IrSi [Pnma], (111) surface, outer planes as cut: Ir/Ir/Si/Ir at depths of 0.0/0.2/1.1/1.3 Å, axes: 5.6 × 3.3 × 6.3 Å
functional: r²SCAN+rVV10//rev-vdW-DF2
remark: not checked against measurements
E_surf (at mid-range chemical potentials): 2.64 J/m2

Si (Fd-3m) with Te on 0.781% of the Si sites (3.9×10²⁰ cm⁻³), periodic array of neutral dopants, at the undoped r2SCAN lattice, no spin-orbit coupling
functional: DFT-r2SCAN
remark: not checked against measurements
host-core-aligned shift of the valence band maximum (VBM) with doping: -0.041 eV
unfolded weight at the valence band edge Ev: 98 %
tellurium character of the valence band edge: 1.1 %
EC(doped) − EC(undoped) with the host cores aligned: -0.109 eV
fraction of spectral weight preserved at the conduction band edge: 85 %
Te contribution to the conduction band minimum: 7.4 %

a 3-atom Ag cluster on a free monolayer of MoS2, with one top S in 16 missing, lowest form found, unreacted with the surface
functional: r²SCAN+rVV10
remark: this method missed its lab check; each separated part has a vacancy of its own
cluster binding energy per atom vs. separated adatoms on the surface (positive = bound): -0.48 eV
energy to remove one atom from the cluster as an isolated adatom: -0.04 eV

hydroxylated monoclinic ZrO2(-111), with 4.5 bridging OH per nm², surface Zr atom (bonded to 6 O, and to N of the adsorbate; 1.5 Å below the adsorbate-free surface's top heavy atom) beside the adsorbed product of the step O-Zr(C5H5)(NMe2)2* + H2O → O-Zr(C5H5)(NMe2)(OH)* + HNMe2 (earlier: ZrCp(NMe2)3 binds at O-H and loses NMe2 as HNMe2), coverage 0.75 per nm²
functional: r²SCAN ΔSCF on r²SCAN+rVV10 geometries
remark: its lab check passed, but had no case like this; the product may have lower forms; less sure for a transition metal in a compound
Zr 3d5/2 relative binding energy (substrate line set to zero): -0.05 eV
ΔBE_initial(Zr 3d5/2) vs. substrate peak: -0.03 eV
relaxation contribution to the Zr 3d5/2 chemical shift with respect to the substrate peak: -0.02 eV

MoO on C-precovered Mo(110) (7.1 C/nm²), supercell area of 1.12 nm²
functional: r²SCAN+rVV10//rev-vdW-DF2
remark: the same calculation in rev-vdW-DF2 missed its lab check on clean surfaces; the surface itself rearranges; the layer rearranges into a higher form than its reference, and a lower one may exist; the layer has a lower arrangement that the search missed; the search may have missed a lower arrangement of the layer; may include a further rebuilding of the surface
reaction energy of formation from solid molybdenum, gaseous H₂O and gaseous H₂: -2.13 eV
change in adsorption energy relative to the clean surface (positive = weaker binding): -1.85 eV

isolated neutral Co–Sb atom pair, zero of energy at infinitely separated atoms, lowest electronic state obtained
functional: scalar-relativistic Hartree-Fock
remark: not checked against measurements
interaction potential at an internuclear distance of 1.3 Å: 47.07 eV
interaction potential at an internuclear distance of 1.4 Å: 31.54 eV
interaction potential at an internuclear distance of 1.5 Å: 21.48 eV
interaction potential at an internuclear distance of 1.6 Å: 14.91 eV
interaction potential at an internuclear distance of 1.8 Å: 7.063 eV
interaction potential at an internuclear distance of 2 Å: 3.361 eV

CH adsorbed on Ir(111) precovered with 15.5 Zn per nm², 1.03 nm² cell
functional: rev-vdW-DF2
remark: this method missed its lab check on clean surfaces
formation energy relative to CH₄(g) and H₂(g): 2.80 eV
change in adsorption energy relative to the clean surface (positive = weaker binding): 2.39 eV

InAs (F-43m) with Be on 6.25% of the In sites (1.1×10²¹ cm⁻³), periodic array of neutral dopants, at the undoped r2SCAN+rVV10 lattice, no spin-orbit coupling
functional: TASK on r²SCAN geometries
remark: the same calculation in HSE06 missed its lab check
theoretical Eg(doped) − Eg(undoped), taken between host-like band edges: 0.065 eV

zinc-blende GaAs [F-43m], vacancy of As, net spin 0 μB at charge +1 and 1 μB at charge 0
functional: HSE06 + one-dimensional multiphonon theory
remark: one charge is never the lowest (negative U); such values missed their lab check badly, and real capture can be far faster
hole-capture cross section of the 0 charge state at 150 K, direct multiphonon process: 2.6e-23 cm²
hole-capture cross section of the 0 charge state at 450 K, direct multiphonon process: 2.2e-19 cm²
hole capture coefficient Cp at 300 K by direct multiphonon capture, initial charge state 0: 1.1e-13 cm³/s
activation energy of the hole capture cross section near 300 K for charge state 0: 0.22 eV

bare (010) surface of β-Ga₂O₃, reaction Ga* + 3 CH3OH(g) → Ga vacancy holding 3 H + Ga(OCH3)3(g) at a top Ga atom (originally bonded to 3 O), 1.37 nm² supercell
functional: rev-vdW-DF2//r²SCAN+rVV10
remark: r2SCAN+rVV10 missed its lab check on which materials etch; the surface is metastable, as it has a lower form
overall reaction energy per removed atom: -1.88 eV

Si, monovacancy neighboring a substitutional In dopant, charge -2, spin 1/2, about C2h symmetry, nucleus: In with 6 Si at 2.81 to 2.83 Å, part of the defect, 2.83 Å from the atom with the most spin
functional: PBEsol on HSE06 geometries
net spin within the atom's Voronoi cell: 0.014 electrons

gas-phase reaction V(O)Me3 → V(O)Me2 + Me
functional: ωB97M-V//PBE0-D3(BJ)
bond-breaking enthalpy at 298 K: 229.9 kJ mol⁻¹
Gibbs free energy of reaction at 298 K and 1 bar: 182 kJ mol⁻¹
Gibbs free energy of reaction at 500 K and 1 bar: 149 kJ mol⁻¹
Gibbs free energy of reaction at 700 K and 1 bar: 116 kJ mol⁻¹

dissociative (e,2e) reaction of gas-phase WO₂I₂ leading to neutral WOI₂ and the O⁺ ion
functional: PBE0-D3(BJ)//ωB97X-D3(BJ)
remark: not checked against measurements
thermodynamic energy threshold E_thr at 0 K: 20.65 eV

single interstitial Cu atom in a-Hf₂Si₂O₅N₂, charge state 0, averaged over cells
functional: DFT-r2SCAN
remark: not checked against measurements; a learned potential made the glass; charge or spin leaves the guest in some cells
overall barrier to travel 10 Å from the most stable position: 1.63 eV

a-InZnO (In:Zn = 1:2), O atom (bonded to 1 In and 3 Zn; to 1 In and 2 Zn without the defect; 3.61 Å from the defect) at an O vacancy holding two H (charge 0; as two H on metals; the missing O was bonded to 4 In; nearest metals In at 2.3 Å, In at 2.6 Å, In at 2.6 Å, In at 2.8 Å and Zn at 3.0 Å)
functional: LAK on r²SCAN geometries
remark: such values missed their lab check; a learned potential made the glass
C_Q (e²qQ/h) of ¹⁷O: -1.21 MHz

amorphous In-Ga-Zn-O (In:Ga:Zn = 2:1:3), In atom (bonded to 5 O; 2.47 Å from the defect) at an O vacancy holding two H (charge +2; as one H on metal and a hydroxyl; the missing O was bonded to 1 In and 3 Zn; nearest metals Zn at 1.7 Å, Zn at 2.2 Å, Zn at 2.2 Å, In at 2.5 Å and Zn at 3.0 Å)
functional: DFT-r2SCAN
remark: not checked against measurements; a learned potential made the glass; without the cell's charged background, about 0.2 eV higher per unit of positive charge; with the core hole its sign may differ
initial-state contribution to the In 1s binding energy shift from the average over In atoms in the defect-free film: 0.20 eV
initial-state In 1s core-level shift (CLS) from the same atom's binding energy in the pristine structure: 0.18 eV

zinc blende Ga₀.₇₅Sc₀.₂₅N doped with 8.33% Al on the cation sites, zero pressure, one Ga₃₂Sc₁₂Al₄N₄₈ SQS
functional: r²SCAN+rVV10
a-axis length: 4.573 Å

isolated neutral Cd–Tl atom pair, lowest electronic state found, head-on collision, vs. center-of-mass energy
functional: scalar-relativistic ωB97M-V
remark: not checked against measurements
internuclear separation at closest approach for E = 300 eV: 1.023 Å
internuclear separation at closest approach for E = 1000 eV: 0.765 Å
internuclear separation at closest approach for E = 3000 eV: 0.562 Å

polar orthorhombic (Pca21) ZrO₂ with Ga on 12.5% of the cation sites and compensating vacancies on 3.12% of the O sites, coherently strained (001) film, 0% biaxial, disorder represented by one Zr₂₈Ga₄O₆₂ quasirandom cell, single ferroelectric domain, 1-axis long, 3-axis parallel to the fluorite-referenced polarization
functional: r²SCAN+rVV10
remark: not checked against measurements; the polar phase is strongly distorted
elastic stiffness constant C11: 288 GPa
elastic stiffness constant C22: 363 GPa
elastic stiffness constant C33: 372 GPa
elastic stiffness constant C23: 128 GPa
elastic stiffness constant C13: 99 GPa
elastic stiffness constant C12: 125 GPa

aqueous cleavage of the Sn-O bond of Sn(OH)3-OSn(OH)2CH3 (a cluster model of a tin-oxo resist) by H2O2 (keeping its O-O bond), 1 M etchant, 3 more waters treated explicitly, bond from the metal to the incoming group forms first
functional: ωB97M-V/C-PCM//B3LYP-D4
remark: this method missed its lab check; in ωB97M-V/SMD it lies below a neighboring minimum, so is no barrier from that side; includes the metal's uptake of water; the metal may hold too few waters; forms with a further bridge, which can be much lower, were left out
ΔG(TS3, Sn–O cleavage) vs. separated reactants at 25 °C: -0.1 kJ mol⁻¹

isolated neutral Sb–Ba atom pair, μ < 0 if Ba is δ−, lowest-energy electronic solution found
functional: scalar-relativistic r²SCAN
electric dipole moment at an internuclear distance of 1.4 Å: 4.78 D
electric dipole moment at an internuclear distance of 1.5 Å: 4.69 D
electric dipole moment at an internuclear distance of 1.6 Å: 1.56 D
electric dipole moment at an internuclear distance of 1.8 Å: 1.88 D
electric dipole moment at an internuclear distance of 2 Å: 2.91 D
electric dipole moment at an internuclear distance of 2.2 Å: 5.50 D

amorphous InGaZnO4 (cooled at 270 K/ps), Zn atom (bonded to 3 O; to 4 O without the defect; 2.72 Å from the defect) at interstitial H (charge -1; as a hydroxyl; nearest metals Ga at 2.4 Å, In at 2.5 Å, Zn at 2.6 Å, In at 2.7 Å and Zn at 2.7 Å)
functional: HSE06 on r²SCAN geometries
remark: such values missed their lab check; a learned potential made the glass; it may ionize in a larger cell; metals trap two of the electrons, and in HSE06 such forms are almost never as stable as charge +1; includes a lasting rearrangement of the glass
electric quadrupole interaction constant C_Q(⁶⁷Zn): -18.8 MHz

OH-terminated a-MoO₃ (4.1 OH/nm²) as a model for molybdenum native oxide, reaction O-H* + HfCl4 → O-HfCl3* + HCl at a full inhibitor layer of butanethiol (bound by BuSH + OH* → C4H9S* + H2O; 4.1 per nm²), less one molecule per cell,, 1.46 nm² surface unit cell, gas-phase pressure of 10 Pa
functional: transition-state theory on HSE06-D3(BJ)//r²SCAN+rVV10
remark: not checked against measurements; from a constrained structure, not a true saddle; one patch of a glass that a learned potential made; the products lie above the transition state; the separated products may be too high; with estimated vibrations
log10(net TOF / s⁻¹) at 150 °C, without competing reactions: 3.3
log10(net TOF / s⁻¹) at 250 °C, without competing reactions: 4.0
log10(net TOF / s⁻¹) at 350 °C, without competing reactions: 3.9

amorphous In-Ga oxide (In:Ga = 1:1), O atom (bonded to 3 Ga; 2.96 Å from the defect) at an O vacancy holding two H (charge 0; as two H on metals; the missing O was bonded to 1 In and 2 Ga; nearest metals Ga at 1.9 Å, Ga at 2.0 Å, In at 2.2 Å, In at 3.2 Å and Ga at 3.2 Å)
functional: DFT-r2SCAN
remark: such values missed their lab check; a learned potential made the glass
C_Q (e²qQ/h) of ¹⁷O: 5.52 MHz
asymmetry parameter η of the electric field gradient tensor: 0.56

cubic Ni₄N
functional: rev-vdW-DF2
remark: not checked against measurements
Gibbs free energy of formation at 200 °C from solid Ni and N₂ gas at 1 bar (harmonic approximation): 0.103 eV atom⁻¹
Gibbs free energy of formation at 300 °C from solid Ni and N₂ gas at 1 bar (harmonic approximation): 0.113 eV atom⁻¹
Gibbs free energy of formation at 400 °C from solid Ni and N₂ gas at 1 bar (harmonic approximation): 0.122 eV atom⁻¹

barium substituting for aluminum at the 180-degree domain wall on (101̄0) in wurtzite AlN, zigzag IDB*, defect charge -1 e, 1 defect/93 Å² of domain wall
functional: LDA on r²SCAN+rVV10 geometries
remark: not checked against measurements; a deeper place may be missing; uncorrected for its images' field, which can attract the wall
E_bind (defect–wall, positive when attractive): 0.097 eV

reaction SiH₂CH₂CHCH₂* → CH₂CHCH₂* + SiH₂* on Si-terminated MnP-type RhSi(011) (axes b < a < c)
functional: harmonic transition-state theory on r²SCAN+rVV10//rev-vdW-DF2
remark: the same calculation in rev-vdW-DF2 missed its lab check on barriers; no saddle, as the path falls straight to the products
log10(k1/s⁻¹), forward step, T = 200 °C: 8.5
log10(k1/s⁻¹), forward step, T = 300 °C: 9.5
log10(k1/s⁻¹), forward step, T = 400 °C: 10.2
300 °C reverse rate constant per site at unit coverages, log10(k/s⁻¹): 9.0

ZnO [P6₃mc, #186], threading edge dislocation (TED), Burgers vector 1/3⟨11-20⟩, line along [0001], glide plane (1-100), core structure: 8 ring, dipole array with cores 18 Å apart
functional: dielectric-dependent r²SCAN hybrid on r²SCAN geometries
remark: not checked against measurements
E_core + Eel per unit length of dislocation: 1.229 eV/Å

initially bare Ru(0001), then modified (added Cl: 4.0 per nm²), recoil ejection of Cl from the surface, kick along the outward normal to the Cl atom, which has 3 Cl-Ru bonds to the surface and is outermost, 0.76 nm² cell at 0 K
functional: RPBE on r²SCAN geometries
remark: the same calculation in r2SCAN missed its lab check on differences between elements' cohesive energies
ΔE for removal of neutral Cl to infinity (all atoms frozen): 3.39 eV

the second transition state in the aqueous oxidation of the Ge-Ge bond of Ge(GeH3)2F-GeH3 (a cluster model of germanium) by HO2⁻, 3 further explicit waters, etchant at 1 mol/L, multistep oxidation; at this point: Ge-O forms, Ge-Ge breaks and O-O breaks
functional: ωB97M-V/SMD//B3LYP-D4
Ge–Ge(leaving group) Wiberg bond index: 0.62
q_IAO(central Ge): 0.69 e
charge of the departing Ge atom in the intrinsic atomic orbital basis: 0.17 e

gaseous HfH(NMe2)2⁺, singlet, cation of: bis(dimethylamido)hydridohafnium
functional: ωB97X-D3(BJ)
E_ZPE: 4.654 eV

bare Cu(111) slab, C atom (bonded to 2 F and C, and to Cu of the surface; one of 2 alike) of intact adsorbed C2F4, coverage = 1.14/nm2
functional: RPBE ΔSCF on r²SCAN+rVV10 geometries
remark: not checked against measurements
C 1s core-level shift relative to C bonded to 2 F and one C in gas-phase C₂F₄ after adding the work function of the adsorbate-free surface: -4.64 eV